{"formula": "amorphous Ga-Zn oxide (Ga:Zn = 2:1)", "case": "Ga atom (with a share of the trapped electrons; neighbours O at 1.87, 1.89 and 1.97 Å; nearest metal Ga at 2.43 Å; 3.09 Å from the defect) at interstitial H (charge -1; as a hydroxyl; nearest metals Ga at 2.5 Å, Ga at 2.5 Å, Ga at 2.6 Å, Ga at 3.0 Å and Ga at 3.1 Å)", "xc": "r2SCAN meta-GGA", "remark": "a learned potential made the glass; metals trap two of the electrons; includes a lasting rearrangement of the glass", "gain ΔNs in sphere-integrated s-state occupation, referenced to the same atom in the defect-free system": 0.10}
{"formula": "α-quartz germanium dioxide", "case": "substitutional Y impurity at the Ge site, charge 0, spin 1/2, about C1 symmetry, nucleus: Ge with 4 O at 1.70 to 1.77 Å, 4.03 Å from the atom with the most spin", "xc": "HSE06 hybrid DFT", "remark": "a lower, rearranged state exists; the isotropic part lacks core polarization", "a_iso(⁷³Ge) [MHz]": 1.31, "⁷³Ge axial hyperfine parameter b (defined by A∥ = a + 2b) [MHz]": -0.07}
{"formula": "hydroxylated monoclinic HfO2(-111), with 2.3 terminal OH and 2.3 bridging OH per nm²", "case": "band of the skeletal bend at S bonded to C and three O (the lower in wavenumber of 2 such; 2 modes per cell) at the reacting site after the step OH* + MeSO3H → O3SMe* + H2O, 1.3 nm² cell", "xc": "r2SCAN+rVV10", "remark": "the product may have lower forms", "relative weight of the specified vibration in the band [%]": 63}
{"formula": "wurtzite GaN", "sg": "P63mc", "case": "Ir on Ga's site, charge -1, spin 3/2, about C3v symmetry, nucleus: Ga with 4 N at 1.95 Å, 5.25 Å from the atom with the most spin", "xc": "HSE06 hybrid DFT", "remark": "the isotropic part lacks core polarization", "gallium-69 contact hyperfine constant [MHz]": 6.60, "⁶⁹Ga anisotropic hyperfine parameter b (A∥ = a + 2b) [MHz]": 0.45}
{"formula": "wurtzite zinc oxide", "sg": "P6₃mc", "case": "N interstitial, charge 0, spin 1/2, about Cs symmetry, nucleus: N with 1 O at 1.36 Å and 2 Zn at 1.93 to 1.94 Å, part of the defect and with the most spin", "xc": "PBEsol on HSE06 geometries", "a_iso(¹⁴N) [MHz]": 20.5, "nitrogen-14 anisotropic hyperfine parameter (A∥ − a)/2 [MHz]": 33.8, "CQ(¹⁴N) [MHz]": -5.11, "spin-up minus spin-down electron count in the atom's Voronoi cell [electrons]": 0.673}
{"formula": "cubic nickel monoaluminide", "sg": "Pm3̄m", "case": "randomly placed In atoms on Al sites, 25.0 per 100 lattice sites, or 50% of the Al sites", "xc": "r2SCAN on PBEsol geometries", "Fermi-level DOS per atom [states/(eV atom)]": 0.39}
{"formula": "substitutional Nb on the Cu site in amorphous Cu₅₀Zr₅₀", "case": "mean over sites", "xc": "PBEsol on r2SCAN geometries", "remark": "not checked against measurements; a learned potential made the glass", "E_sub (vs. bulk Nb and bulk Cu) [eV]": 1.12}
{"formula": "amorphous Al2O3 on amorphous InGa3Zn2O8", "case": "In atom (bonded to 6 O at 2.06 to 2.43 Å; 2.4 Å from the defect's centre; 5.3 Å into the amorphous InGa3Zn2O8 from the other interface) at an O vacancy (charge +2; 6.5 Å into the amorphous InGa3Zn2O8 from the interface) in a stack", "xc": "PBEsol ΔSCF on HSE06 geometries", "remark": "atoms' shifts narrowly missed their lab check; one small model of the interface; includes a wider rearrangement of the stack; atoms move off their sites", "ΔEB(In 3d) referenced to the average line position inside the a-InGa₃Zn₂O₈ layer without the defect [eV]": 0.51, "initial-state contribution to the In 3d core-level shift relative to the mean line position inside defect-free amorphous InGa₃Zn₂O₈ [eV]": 0.48, "final-state shift ΔEFS(In 3d) vs. the mean line inside a-InGa₃Zn₂O₈ without the defect [eV]": 0.03}
{"formula": "bixbyite indium oxide", "case": "substitutional Os impurity at the In site, charge +1, spin 1, on the In site with 6 O at a mean 2.18 Å, about Ci symmetry", "xc": "DD-PBE0 on HSE06 geometries", "total net spin on indium atoms [electrons]": 0.06, "total net spin on oxygen atoms [electrons]": 0.40, "total net spin on osmium atoms [electrons]": 1.54}
{"formula": "adsorbed CO on RhAl(110) (mixed Al/Rh termination, Al(CH₃) precoverage 5.9 nm⁻²)", "case": "1.01 nm² cell", "xc": "rev-vdW-DF2", "remark": "the layer rearranges into a higher form than its reference, and a lower one may exist", "net atoms-in-molecules (AIM) charge of the adsorbate [e]": -0.26, "work function change upon adsorption, ΔΦ [eV]": 0.03, "maximum harmonic vibrational wavenumber of the adsorbate [cm⁻¹]": 1933}
{"formula": "gaseous TaCl4(hfac)", "case": "name: tetrachloro(hexafluoroacetylacetonato)tantalum", "xc": "B2GP-PLYP-D3(BJ)//ωB97X-D3(BJ)", "remark": "not checked against measurements", "vertical ionization energy [eV]": 10.53, "adiabatic IP [eV]": 9.94, "EA_vert [eV]": 2.79, "AEA [eV]": 3.29, "anion vertical electron detachment energy (VEDE) [eV]": 3.88}
{"formula": "4H-silicon carbide", "case": "N–Ti complex (Nᵢ–Ti_Si), 4H polytype, charge 0, spin 1/2, on the quasi-cubic site of Si, about Cs symmetry, nucleus: Ti with 1 N at 1.92 Å and 4 C at 2.01 to 2.06 Å, part of the defect, 1.92 Å from the atom with the most spin", "xc": "HSE06 hybrid DFT", "remark": "transition-metal guests' couplings missed their lab check", "principal titanium-47 hyperfine parameter closest to zero [MHz]": 2.37, "principal value of A(⁴⁷Ti) with the second-largest magnitude [MHz]": 2.52, "largest-magnitude principal value of the ⁴⁷Ti hyperfine tensor [MHz]": 4.13, "core-polarization (CP) term of the ⁴⁷Ti contact hyperfine interaction [MHz]": -0.95}
{"formula": "intermediate in the aqueous cleavage of the Sn-O bond of Sn(CH3)2(OH)-OSn(OH)2CH3 (a cluster model of a tin-oxo resist) by H3PO4", "case": "3 further explicit waters, etchant at 1 mol/L, a path on which the metal first binds the new group; at this point: with the bond whole and a new group other than water on the metal", "xc": "ωB97M-V/SMD//B3LYP-D4", "Wiberg bond index (WBI) for the Sn-O bond to the departing group": 0.30, "IAO charge on the central Sn atom [e]": 1.74, "leaving O atom charge (IAO) [e]": -0.86}
{"formula": "pristine W(110)", "case": "band of the Mo-Cl stretch of Cl bonded to Mo (one mode per cell) at the reacting site before the step MoO2Cl* → MoO2* + Cl* (earlier: MoO2Cl2 dissociates at its bond to Cl), 1.1 nm² cell", "xc": "rev-vdW-DF2", "remark": "other bonds also changed, which the equation doesn't show", "average length of the stretching bonds [Å]": 2.295}
{"formula": "Au", "sg": "Fm-3m", "case": "Pb on Au's site at the coherent twin boundary on (111)", "xc": "RPBE on rescaled r2SCAN geometries (VASP)", "remark": "not checked against measurements", "segregation energy at the site closest to the fault plane (negative = bound) [eV]": -0.054}
{"formula": "amorphous In-Ga-Zn oxide (In:Ga:Zn = 5:1:6)", "case": "O atom (bonded to 2 In and 1 Zn; to 1 In, 1 Ga and 1 Zn without the defect; 2.05 Å from the defect) at an O vacancy with one H 3.2 Å away (charge -1; as H on metal; the missing O was bonded to 1 In, 1 Ga and 1 Zn; the metals nearest to the vacant site are In at 1.7 Å, In at 2.0 Å, In at 2.3 Å, Zn at 2.3 Å and Zn at 3.7 Å)", "xc": "r2SCAN meta-GGA", "remark": "such values missed their lab check; a learned potential made the glass; the structure isn't a minimum in HSE06; metals trap two of the electrons, and in HSE06 such forms are almost never as stable as charge +1", "¹⁷O quadrupolar coupling constant C_Q [MHz]": 3.79, "electric-field-gradient (EFG) asymmetry η": 0.84}
{"formula": "MgO", "sg": "Fm-3m", "case": "Sc on Mg's site next to a vacancy of Mg, charge 0, spin 1/2, about Cs symmetry, nucleus: O with 5 Mg at 2.00 to 2.06 Å, 3.06 Å from the atom with the most spin, mean of 2 alike", "xc": "PBEsol on HSE06 geometries", "remark": "HSE06, which gave the structure, may spread the hole too far", "isotropic ¹⁷O HFCC [MHz]": -2.60, "A_dip(¹⁷O) (A∥ = A_iso + 2A_dip) [MHz]": -9.51, "e²qQ/h for ¹⁷O [MHz]": 0.99, "spin-up minus spin-down electron count in the atom's Voronoi cell [electrons]": 0.063}
{"formula": "amorphous In-Ga-Zn oxide (In:Ga:Zn = 2:1:3)", "case": "Zn atom (bonded to 4 O; 3.95 Å from the defect) at interstitial H (charge -1; as H on metal; nearest metals Zn at 1.7 Å, Ga at 1.8 Å, In at 2.6 Å, Ga at 3.0 Å and Zn at 3.0 Å)", "xc": "r2SCAN meta-GGA", "remark": "not checked against measurements; a learned potential made the glass; usually not the lowest form at this charge; without the cell's charged background, about 0.2 eV higher per unit of positive charge; with the core hole its sign may differ", "initial-state Zn 1s core-level binding energy shift relative to the Zn average in the defect-free film [eV]": -0.20, "initial-state Zn 1s core-level binding energy shift relative to the same atom in the defect-free structure [eV]": -0.14}
{"formula": "unsupported (1̄11) nanosheet comprising 6 cationic layers of m-Hf₀.₅Zr₀.₅O₂ (P21/c)", "case": "Hf and Zr in alternate planes, with 2 H2O taken up on each face, doped with 2 Gd for Hf and 1 O vacancy per 44 Å² cell, dopants in the middle layers", "xc": "PBEsol on r2SCAN+rVV10 geometries", "remark": "not checked against measurements; sensitive to the arrangement of H; its sign can depend on which middle layer the dopants took", "vacuum-level shift on doping at the face where the level was initially higher minus that at the face where it was initially lower [eV]": 0.41}
{"formula": "bare TiO₂-terminated tetragonal SrTiO₃(001) after adsorption of 9.9 HF per nm²", "case": "reaction HF(g) → HF(surface, split or whole), 1.21 nm² cell", "xc": "HSE06//r2SCAN+rVV10", "remark": "not checked against measurements; a rebuilt layer, which a real surface needn't reach", "average reaction energy from zero to this coverage [eV]": -1.49, "interval-averaged reaction energy (coverage from 7.4/nm² to the current coverage) [eV]": -1.05}
{"formula": "gas-phase dissociative ionization e⁻ + MnCp(CO)(OH2) → MnCp(CO)⁺ + H2O + 2 e⁻", "xc": "B2GP-PLYP-D3(BJ)//ωB97X-D3(BJ)", "remark": "not checked against measurements; a ground state's spin is unsure; spin-contaminated", "thermodynamic energy threshold E_thr at 0 K [eV]": 6.14}
{"formula": "hexagonal lanthanum oxide", "sg": "P3̄m1", "case": "Co interstitial migration, path: the lowest for long-range travel within one plane, charge +1", "xc": "r2SCAN meta-GGA", "remark": "not checked against measurements", "migration barrier [eV]": 0.97, "migration volume ΔVm = ∂Em/∂P [Å^3]": 14.0}
{"formula": "RuAl(110)/Pca2_1-Hf₀.₅Zr₀.₅O₂(001)/RuAl(110) heterostructure under short-circuit boundary conditions", "case": "8 cation planes thick, ordered alloy, CsCl-type RuAl strained to fit the film, abrupt single-domain model, polarization counted from cubic fluorite, with 1/2 F added for each outermost cation at its top interface, polarized toward the top interface", "xc": "r2SCAN+rVV10", "remark": "not checked against measurements; includes any change in the interface's reconstruction", "energy change from the stoichiometric interface (relative to F2 at 0 K, uncorrected) [eV per F added]": -4.43}
{"formula": "a free-standing (101) film of 6 cation layers cut from tetragonal (P42/nmc) ZrO2", "case": "indexed on a 3.6 × 3.6 × 5.2 Å cell, bare, doped with 2 Sm for Zr and 1 O vacancy per 45 Å² cell, dopants in the second cation layer", "xc": "LDA on r2SCAN+rVV10 geometries", "remark": "not checked against measurements", "Sm doping energy relative to bixbyite Sm₂O₃ as reactant and monoclinic ZrO₂ as product [eV per Sm]": -0.641, "change in vacuum-level offset upon doping (face nearer the dopants minus far face) [eV]": -1.06}
{"formula": "zinc-blende InP", "sg": "F-43m", "case": "Sn on In's site next to a vacancy of In, charge -2, atom: P with 3 In at 2.52 to 2.53 Å, 2.2 Å from the defect", "xc": "PBEsol ΔSCF on r2SCAN geometries", "remark": "such values missed their lab check, which had only other elements; one k-point can split like atoms by about 0.3 eV", "ΔEB(P 2p) relative to the perfect crystal [eV]": -0.95}
{"formula": "gaseous GeMe(NH2)2", "case": "name: diamido(methyl)germanium", "xc": "G0W0@ωB97X-D3(BJ)//ωB97X-D3(BJ)", "remark": "not checked against measurements", "binding energy of occupied level 13 counted down from the HOMO, degenerate levels counted once [eV]": 22.4, "binding energy of occupied level 14 counted down from the HOMO, degenerate levels counted once [eV]": 26.0, "binding energy of occupied level 15 counted down from the HOMO, degenerate levels counted once [eV]": 26.5}
{"formula": "amorphous Si₃N₄ with 4.3 NH₂/nm² and 4.3 NH/nm²", "case": "band of the antisymmetric N-H stretch of hydrogen-bonded NH2 bonded to Si (one mode per cell) at the reacting site before the step N-H* + SiMe3(NMe2) → N-SiMe3* + HNMe2, 1.2 nm² cell", "xc": "rev-vdW-DF2", "remark": "one small patch, and a learned potential made the glass", "average length of the stretching bonds [Å]": 1.017}
{"formula": "polar orthorhombic (Pca21) Hf0.5Zr0.5O2 with La on 12.5% of the cation sites and W on 6.25% of the cation sites", "case": "stress-free, one quasi-random Hf13Zr13La4W2O64 cell", "xc": "r2SCAN+rVV10", "mean Bader net atomic charge on lanthanum [e]": 2.15}
{"formula": "amorphous GaZnO_x (Ga/Zn = 1/2)", "case": "Zn atom (neighbours O at 1.96, 2.06, 2.09 and 2.23 Å; nearest metal Zn at 2.72 Å; 5.21 Å from the defect) at an O vacancy holding one H (charge 0; as H on metal; the missing O was bonded to 2 Ga and 1 Zn; nearest metals Zn at 1.6 Å, Ga at 2.0 Å, Ga at 2.6 Å, Ga at 3.2 Å and Zn at 3.2 Å)", "xc": "LAK on r2SCAN geometries", "remark": "not checked against measurements; a learned potential made the glass; it may ionize in a larger cell; the isotropic part lacks core polarization; this form is never the stable one in HSE06", "⁶⁷Zn isotropic hf coupling [MHz]": 136, "principal ⁶⁷Zn hyperfine coupling constant of smallest magnitude [MHz]": 125, "zinc-67 principal hyperfine parameter A of intermediate magnitude [MHz]": 128, "⁶⁷Zn HFC tensor principal value of greatest magnitude [MHz]": 156}
{"formula": "amorphous GaZnO_x (Ga/Zn = 1/1)", "case": "O atom (bonded to 2 Ga and 1 Zn; 3.27 Å from the defect) at an O vacancy (charge +2; the missing O was bonded to 2 Ga and 1 Zn; nearest metals Zn at 1.8 Å, Ga at 2.0 Å, Ga at 2.4 Å, Ga at 3.0 Å and Zn at 3.2 Å)", "xc": "LAK on r2SCAN geometries", "remark": "such values missed their lab check; a learned potential made the glass", "¹⁷O quadrupolar coupling constant C_Q [MHz]": 5.71}
{"formula": "V_O with added N near the a-La₂O₃/a-HfO₂ interface", "case": "0.5 Å into the amorphous HfO2 from interface 1", "xc": "HSE06 hybrid DFT", "remark": "one site in one model; this method missed its lab check", "Fermi contact coupling of 14N at the atom carrying the most spin, charge state +4 [MHz]": 38.8}
{"formula": "TiCpCl3 adsorbed on Al-terminated Al3Ti(110) precovered with 17.1 Al per nm²", "case": "1.4 nm² cell", "xc": "optB88-vdW//rev-vdW-DF2", "remark": "the same calculation in rev-vdW-DF2 missed its lab check on clean surfaces", "adsorption energy (negative values indicate binding) [eV]": -0.91, "coverage-induced change in adsorption energy from the clean surface (positive if weaker) [eV]": 0.15}